Simulation summary

Task: estimate the optB88-vdW//rev-vdW-DF2 result for the Al(CH3)Cl* fragmentation step giving AlCl* + CH3* on an Al3Sc(111) slab with an Al/Sc mixed termination (remark: the same calculation in rev-vdW-DF2 missed its lab check).
Answer: activation energy from the adsorbed reactant 1.16 eV

Q: What does r²SCAN with semicore states give for an O atom (bonded to 3 In and 1 Ga at 1.90 to 2.27 Å) in amorphous InGaZnO4 (cooled at 3 K/ps) (defect-free, quenched sample 3) (remark: such values missed their lab check; a learned potential made the glass)?
A: The electric quadrupole coupling constant C_Q of the O-17 nucleus is -2.87 MHz.

Q: What does HSE06 on r²SCAN geometries give for an O atom (bonded to 3 In and 1 Zn; to 2 In and 1 Zn without the defect; 3.32 Å from the defect) at an O vacancy (charge 0; the missing O was bonded to 4 In; nearest metals In at 1.7 Å, In at 1.9 Å, In at 2.1 Å, In at 2.6 Å and Zn at 3.2 Å) in amorphous InGaZnO_x (In/Ga/Zn molar ratio 5/1/3) (remark: such values missed their lab check; a learned potential made the glass; it may ionize in a larger cell)?
A: The electric quadrupole coupling constant C_Q of the O-17 nucleus is -2.89 MHz.

Task: estimate the ωB97M-V//ωB97X-D3(BJ) result for H atom loss from gaseous CHCl3 to form CCl3 (remark: not checked against measurements).
Answer: bond cleavage energy at 0 K 3.94 eV

Q: What does optB88-vdW//rev-vdW-DF2 give for Ti(NH3)Cl2 on N/Ti-terminated TiN(100) (remark: the same calculation in rev-vdW-DF2 missed its lab check)?
A: The reaction energy to form it from solid titanium and gaseous HCl, NH3 and H2 is -4.97 eV.

Task: estimate the r²SCAN+rVV10 result for ZrO2:Gd (Pca2₁, 6.25% cation-site substitution, 1.56% of O sites vacant for charge balance) ((001) film at 0% biaxial strain, one quasi-random Zr30Gd2O63 cell).
Answer: mass density ρ 6.123 g/cc and effective phonon frequency of the polar modes 289 cm^-1

Task: estimate the LAK on r²SCAN geometries result for an O atom (bonded to 4 In; 3.91 Å from the defect) at an O vacancy (charge 0; the missing O was bonded to 4 In; nearest metals In at 1.6 Å, In at 2.1 Å, In at 2.1 Å and In at 2.7 Å) in amorphous In2O3 (remark: such values missed their lab check; a learned potential made the glass; it may ionize in a larger cell; the sign means little, as η is near 1).
Answer: electric quadrupole coupling constant C_Q of the O-17 nucleus 1.86 MHz

Task: estimate the HSE06 result for an As_Zr center in monoclinic zirconium(IV) oxide in P21/c, #14 (charge 0, spin 1/2, about C1 symmetry, nucleus: As with 4 O at 1.78 to 2.15 Å, part of the defect and with the most spin) (remark: this charge is never the stable one).
Answer: quadrupole coupling constant e²qQ/h of ⁷⁵As -82.5 MHz, electric field gradient asymmetry parameter 0.18, Voronoi atomic spin population ρ 0.354 electrons, s-orbital spin population in the atom's PAW sphere 0.196 electrons and local p-channel spin population (PAW-sphere projection) 0.110 electrons

Q: What does a mean-field microkinetic model on rev-vdW-DF2 (worse than guessing on published processes) give for the thermal ALD recipe for RhAl that doses [RhCl(CO)2]2 first, Al(CH3)3 second and H2 last onto (110)-oriented, Al/Rh-terminated RhAl (doses: 10 Pa for 2 s then 100 Pa for 10 s then 100 Pa for 10 s, with 5 s purges) (remark: this model missed its lab check; growth from the precursor alone may be false; the model has no sink for the precursor's carbon, so any that stays limits growth; self-limited growth)?
A: The net Al loading per cycle at T = 300 °C is 23 atoms/nm² and the net Rh loading per cycle at T = 300 °C is 25 atoms/nm².

Q: What does B3LYP-D4/C-PCM with no outer waters give for [MoCl(OH)(H2O)4]+ in water (octahedral, quartet)?
A: The distance from the most positive H to its bonded O atom is 0.973 Å, the ZPVE is 293.9 kJ mol⁻¹ and the coordination number of Mo is 6.

Q: What does RPBE ΔSCF on r²SCAN+rVV10 geometries give for an F atom (bonded to 3 Ru of the surface; accepting an H bond from F) of reacted F2 (split into HF (with H from the slab, with no bond to the surface) and F (on Ru)) on Ru(0001) fully covered with fcc-site H (coverage 0.99 per nm²) (remark: its lab check passed, but had no case like this; other products may be lower)?
A: The binding energy of the F 1s photoemission line (zero at the Fermi level, calibrated using one measured line) is 683.15 eV.

Q: What does r²SCAN+rVV10//rev-vdW-DF2 give for SiCl4 adsorbed on Si-terminated NiSi2(111) precovered with 2.6 Me-amd per nm² (1.54 nm² cell, Me-amd: N,N'-dimethylacetamidinate) (remark: the same calculation in rev-vdW-DF2 missed its lab check on clean surfaces)?
A: The E_ads (negative if bound) is -0.42 eV.

Task: estimate the RPBE + Boltzmann transport result for GaAuLi2 in F-43m, #216 (remark: the same calculation in r2SCAN missed its lab check).
Answer: carrier mean free path of the electrons at 295 K, as the ρλ product over the electron-phonon resistivity 8.82 nm and λe (current-weighted, T = 295 K) 9.09 nm

Task: estimate the DD-RSH-CAM result for an Er_Hf center in tetragonal hafnium(IV) oxide (remark: this charge state isn't settled).
Answer: nearest-neighbour Er–O distance, charge state +1 2.16 Å, off-center displacement of Er (charge state +1) 0.09 Å, nearest-neighbour Er–O distance, charge state -1 2.23 Å and off-center displacement of Er (charge state -1) 0.00 Å

Q: What does ωB97M-V//r²SCAN+rVV10 give for the reaction Al* + 3 F* + 2 HBr(g) → Al vacancy + AlFBr2(g) + 2 HF(g) at a top Al atom (originally bonded to 4 F and 2 O) on amorphous AlOF (in a rebuilt form of the surface, 1.39 nm² cell) (remark: r2SCAN+rVV10 missed its lab check on which materials etch; one site of one small amorphous model)?
A: The ΔE_rxn per atom removed (overall reaction) is 5.83 eV.

Q: What does harmonic transition-state theory on rev-vdW-DF2 give for the reaction Al(iPr-amd)(CH3)* → Al(iPr-amd)* + CH3* on Al-terminated θ-CuAl2(001) (iPr-amd: N,N'-diisopropylacetamidinate) (remark: this method missed its lab check on barriers)?
A: The log₁₀ of the forward rate constant kf (s⁻¹) at 200 °C is 6.7, the log₁₀ of the forward rate constant kf (s⁻¹) at 300 °C is 8.1, the log₁₀ of the forward rate constant kf (s⁻¹) at 400 °C is 9.0 and the log10 of the site-normalized backward rate constant in s⁻¹ at unit coverages, 300 °C is 8.9.

Q: What does r2SCAN give for the fcc Al(111) / 8 F atoms per nm² / fcc Al(111) junction (listed from the bottom up, close-packed rows parallel, the two leads twinned) (remark: an idealized interface)?
A: The minimum F-Al internuclear distance is 1.84 Å.

Task: estimate the r2SCAN result for TiSi2 in Fddd (C54 structure, axes b < a < c, in shear on (001) along [010], other stresses relaxed) (remark: past the first instability in r2SCAN).
Answer: E_strain at shear strain γ = 24.5% 276.8 meV atom⁻¹ and E_strain at shear strain γ = 28% 347.3 meV atom⁻¹

Task: estimate the harmonic transition-state theory on RPBE//rev-vdW-DF2 result for CH3CHCH2* ⟶ CH3CCH2* + H* at the Ni-terminated (100) facet of δ-phase Ni2Si (lattice constants b < a < c).
Answer: log₁₀ of the forward rate constant kf (s⁻¹) at 200 °C 1.2, log₁₀ of the forward rate constant kf (s⁻¹) at 300 °C 3.2, log₁₀ of the forward rate constant kf (s⁻¹) at 400 °C 4.6, log10 of the site-normalized backward rate constant in s⁻¹ at unit coverages, 300 °C 9.1 and log10 of the reaction probability per gas-surface collision at 300 °C -8.9

Task: estimate the TASK on r²SCAN+rVV10 geometries result for 2H-WSe2 (P63/mmc) with Ta on 12.5% of the W sites (2.0×10²¹ cm⁻³) (bulk layered crystal, periodic array of neutral dopants, at the undoped r2SCAN+rVV10 lattice, no spin-orbit coupling) (remark: not checked against measurements).
Answer: projection of the CBM state onto Ta 1.7 % and minority-minus-majority spin splitting of the conduction band minimum (CBM) 0.012 eV

Q: What does B2GP-PLYP-D3(BJ)//ωB97X-D3(BJ) give for IrF(CO)2 → IrF(CO) + CO (gas phase) (remark: not checked against measurements; includes a large, rough spin-orbit shift)?
A: The bond cleavage energy at 0 K is 2.80 eV.

Q: What does r2SCAN give for cleavage along the (110) plane of zinc monoselenide in F-43m, #216 (cut between atomic planes 2.00 Å apart, with Zn and Se outermost on both sides) (remark: not checked against measurements)?
A: The Griffith work of fracture after relaxation in a 1×1 in-plane cell (both fracture surfaces together) is 0.848 J/m2, the rigid decohesion energy (sum over both surfaces, no relaxation) is 1.592 J/m2, the maximum traction under rigid separation is 11.2 GPa, the crack opening at the maximum of the traction–separation curve is 0.6 Å and the ideal work of separation per severed bond (no relaxation) is 1.13 eV.

Task: estimate the r²SCAN ΔSCF on r²SCAN+rVV10 geometries result for hydroxylated wurtzite ZnO(10-10), with 3.0 terminal OH, 3.0 bridging OH and 3.0 H2O per nm².
Answer: O 1s binding energy (interior line, about 6 Å deep, referenced to the vacuum level, calibrated to one measured line) 534.95 eV

Task: estimate the ωB97X-D3(BJ) result for the complex of SiHF3 with Al(CH3)2F formed when SiF4 and AlH(CH3)2 exchange ligands in the gas phase (singlet).
Answer: Si–F separation for the bond that undergoes scission in the reaction 2.32 Å, bond order (Mayer) of the Si–F bond broken on going from reactants to products 0.21, Al–H separation for the bond that undergoes scission in the reaction 3.53 Å, bond order (Mayer) of the Al–H bond broken on going from reactants to products 0.00, Si–H distance (bond formed in the reaction) 1.45 Å and Mayer bond order (MBO) of the Si–H bond created during the reaction 0.97